{"compound": "single zirconium adatom at a close-packed step of Pt(100)", "method": "RPBE", "remark": "the same calculation in r2SCAN+rVV10 missed its lab check on metal adatoms; the adatom is metastable, as it's lower once it enters or rearranges the surface", "step-foot adsorption energy, E_ads = E(slab+atom) − E(slab) − E(atom) [eV]": -8.712}
{"compound": "single Bi atom adsorbed at an A-type, square-microfaceted step of Os(0001)", "method": "r2SCAN+rVV10", "remark": "this method missed its lab check on metal adatoms", "step-foot adsorption energy, E_ads = E(slab+atom) − E(slab) − E(atom) [eV]": -5.378}
{"compound": "single cobalt adatom at a close-packed step of Nb(110)", "method": "GGA-PBEsol", "remark": "the same calculation in r2SCAN+rVV10 missed its lab check on metal adatoms; functionals disagree on its spin", "step-foot adsorption energy, E_ads = E(slab+atom) − E(slab) − E(atom) [eV]": -5.707}
{"compound": "single iron adatom at a close-packed step of Ag(100)", "method": "r2SCAN+rVV10", "remark": "this method missed its lab check on metal adatoms; the adatom is metastable, as it's lower once it enters or rearranges the surface", "step-foot adsorption energy, E_ads = E(slab+atom) − E(slab) − E(atom) [eV]": -3.035}
{"compound": "a single Al adatom at a B step (with a triangular microfacet), with Co in every second site of its edge, of Al(111)", "method": "r2SCAN+rVV10", "remark": "this method missed its lab check on metal adatoms; the adatom is metastable, as it's lower once it enters or rearranges the surface; the adatom is partly embedded, or the surface buckles under it; the slab's magnetism may be an artefact; the clean slab's structure differs between functionals; the added element's arrangement is assumed", "step-foot adsorption energy, E_ads = E(slab+atom) − E(slab) − E(atom) [eV]": -3.890}
{"compound": "single Cu atom adsorbed at an A-type, square-microfaceted step of Pd(111)", "method": "r2SCAN+rVV10", "remark": "this method missed its lab check on metal adatoms; the slab's magnetism may be an artefact", "step-foot adsorption energy, E_ads = E(slab+atom) − E(slab) − E(atom) [eV]": -4.088}
{"compound": "single W atom adsorbed at an A-type, square-microfaceted step of Mg(0001)", "method": "r2SCAN+rVV10", "remark": "this method missed its lab check on metal adatoms; the adatom is metastable, as it's lower once it enters or rearranges the surface", "step-foot adsorption energy, E_ads = E(slab+atom) − E(slab) − E(atom) [eV]": -3.471}
{"compound": "adsorbed Au monomer at a type-B step (triangular microfacet) on Rh(111)", "method": "r2SCAN+rVV10", "remark": "this method missed its lab check on metal adatoms; the slab's magnetism may be an artefact", "step-foot adsorption energy, E_ads = E(slab+atom) − E(slab) − E(atom) [eV]": -4.116}